Simulation summary

cubic Ti3AlN(111) grown on orthorhombic SrZnO2(001) by r2SCAN+rVV10 → smallest cross-interface atomic separation 1.84 angstrom, interface dipole 1.45 eV
P4/mbm Mo3B2(110) on P3121 GaPO4(0001) by r2SCAN+rVV10 → smallest cross-interface atomic separation 2.11 angstrom, interface dipole -0.466 eV
Pnma IrSi(010) on P3221 SiO2(10-10), fit 2 by r2SCAN+rVV10 → smallest cross-interface atomic separation 1.64 angstrom
Fm-3m Al(110) on Pnma BaCl2(001) by r2SCAN+rVV10 → smallest cross-interface atomic separation 2.43 angstrom, interface dipole 0.992 eV